Q: What does r²SCAN give for Y₄Ni₂C₅ in Pmm2?
A: The formation energy is -0.47 eV/atom.